First-principles data

## Ni5Zn2Al3 in P4/mmm, substitutional Fe on the Ni site (next to 8 Zn), 20% Fe
r2SCAN meta-GGA results
D(E) averaged from about 0.4 eV below to about 0.4 eV above EF: 0.464 states/eV per atom
degree of spin polarisation around EF: -9.73 %
M_tot per cell: 2.655 μB
maximum atom-resolved spin moment: 3.042 μB

## BaAlGe in P-6m2, neutral H interstitial, 24-atom cell
DFT (PBE) results
D(E) averaged from about 0.4 eV below to about 0.4 eV above EF: 0.437 states/eV per atom

## Cu3Sn in P6_3/mmc
r2SCAN meta-GGA results
D(E) averaged from about 0.4 eV below to about 0.4 eV above EF: 0.252 states/eV per atom

## IrPt3Ge2Si2 in Pm, substitutional As on the Ge site (next to 2 Ge, 1 Ir and 5 Pt), 25% As
r2SCAN meta-GGA results
D(E) averaged from about 0.4 eV below to about 0.4 eV above EF: 0.280 states/eV per atom

## La4Pb3 in I-43d, substitutional Ga on the Pb site, 1 in 12
DFT (PBEsol) results
D(E) averaged from about 0.4 eV below to about 0.4 eV above EF: 0.777 states/eV per atom

## NbMoS2Se2 in P3m1, substitutional Sb on the Se site (next to 3 Mo), 1 in 8
rev-vdW-DF2 results
remark: doubtful
D(E) averaged from about 0.4 eV below to about 0.4 eV above EF: 0.509 states/eV per atom

## Heusler VCo2Sn
DFT (PBEsol) results
D(E) averaged from about 0.4 eV below to about 0.4 eV above EF: 0.920 states/eV per atom
maximum atom-resolved spin moment: 1.033 μB

## Zr2V3Fe in R-3m
DFT (PBE) results
D(E) averaged from about 0.4 eV below to about 0.4 eV above EF: 0.981 states/eV per atom

## Cu3Ga in P6_3/mmc, neutral interstitial H atom, 24-atom cell
r2SCAN meta-GGA results
remark: doubtful
D(E) averaged from about 0.4 eV below to about 0.4 eV above EF: 0.249 states/eV per atom

## Pt3Pd3GeSi2 in P31m, neutral Si vacancy, 27-atom cell
r2SCAN meta-GGA results
D(E) averaged from about 0.4 eV below to about 0.4 eV above EF: 0.330 states/eV per atom

## 1T-platinum diselenide in P-3m1
r²SCAN+SOC results
D(E) averaged from about 0.4 eV below to about 0.4 eV above EF: 0.210 states/eV per atom

## PdZn3 in P-6m2, neutral Pd vacancy, 36-atom cell
DFT (PBEsol) results
D(E) averaged from about 0.4 eV below to about 0.4 eV above EF: 0.363 states/eV per atom

## C14 Mg2Y, substitutional Sr on the Y site, 8.33% Sr
DFT-LDA results
D(E) averaged from about 0.4 eV below to about 0.4 eV above EF: 1.087 states/eV per atom

## VRuNb2O8 in Immm
PBEsol+U results
remark: doubtful
D(E) averaged from about 0.4 eV below to about 0.4 eV above EF: 0.374 states/eV per atom
degree of spin polarisation around EF: 50.52 %
maximum atom-resolved spin moment: 1.704 μB

## TiCoNiSi6 in P3m1, substitutional Cu on the Si site (next to 3 Co, 6 Si and 1 Ti), 1 in 24
DFT (PBE) results
D(E) averaged from about 0.4 eV below to about 0.4 eV above EF: 0.349 states/eV per atom

## molybdenum mononitride in Amm2, under -3% of biaxial strain in the (10-10) plane
DFT (PBE) results
D(E) averaged from about 0.4 eV below to about 0.4 eV above EF: 0.539 states/eV per atom

## W2Mo3N5 in P-6m2
DFT (PBE) results
D(E) averaged from about 0.4 eV below to about 0.4 eV above EF: 0.557 states/eV per atom

## Sn2ZrTiS8 in P2/m
rev-vdW-DF2 results
D(E) averaged from about 0.4 eV below to about 0.4 eV above EF: 0.171 states/eV per atom

## Ga2NP in P3m1, neutral Ga antisite on the P site, 36-atom cell
DFT (PBEsol) results
D(E) averaged from about 0.4 eV below to about 0.4 eV above EF: 0.093 states/eV per atom

## TaNb2CN2 in P3m1
r2SCAN meta-GGA results
D(E) averaged from about 0.4 eV below to about 0.4 eV above EF: 0.381 states/eV per atom

## Ga2AlPSb2 in P3m1, neutral Sb-site vacancy (next to 3 Al and 1 Ga), 24-atom cell
DFT (PBEsol) results
D(E) averaged from about 0.4 eV below to about 0.4 eV above EF: 0.156 states/eV per atom

## LaIn3 in Pm-3m, neutral La antisite on the In site, 32-atom cell
DFT (PBEsol) results
D(E) averaged from about 0.4 eV below to about 0.4 eV above EF: 0.517 states/eV per atom

## V3MoCo4Si4 in P-43m
AM05 results
remark: doubtful
D(E) averaged from about 0.4 eV below to about 0.4 eV above EF: 0.431 states/eV per atom

## Sr2Y2CP2 in P-6m2, neutral C-site vacancy, 28-atom cell
DFT (PBEsol) results
D(E) averaged from about 0.4 eV below to about 0.4 eV above EF: 0.383 states/eV per atom